Computed values

## YAgSe2 [P-3m1]
DFT-r2SCAN results
remark: without LO-TO splitting
highest zone-center phonon frequency: 206 cm-1

## HgZn2CdSeTe3 [Cm]
DFT-r2SCAN results
remark: without LO-TO splitting
highest zone-center phonon frequency: 182 cm-1

## aluminum selenide (Al2Se5) [I4/m], biaxially strained by +1% in the (001) plane, cell otherwise fixed
r2SCAN+D3(BJ)-ATM results
remark: without LO-TO splitting
highest zone-center phonon frequency: 418 cm-1

## Al2In2N3As [Pm], -2% (001) biaxial strain
DFT-PBEsol results
remark: without LO-TO splitting
highest zone-center phonon frequency: 659 cm-1

## FrBiBr6 [R-3]
DFT-PBEsol results
remark: without LO-TO splitting
highest zone-center phonon frequency: 151 cm-1

## In2TeS4 [C2/m], -1.5% (001) biaxial strain
rVV10 results
remark: without LO-TO splitting
highest zone-center phonon frequency: 329 cm-1

## yellow HgI2 [Cmc21], under 0.5 GPa
r2SCAN+D3(BJ) results
remark: without LO-TO splitting
highest zone-center phonon frequency: 195 cm-1
lab value: HgI2 (red, P42/nmc) at ambient pressure: highest zone-centre phonon = 144 cm⁻¹ (single crystal, B1g mode; some weaker modes not observed, Raman)

## nickel silicide (NiSi2) [Fm-3m]
DFT-HSE06 results
remark: without LO-TO splitting
highest zone-center phonon frequency: 337 cm-1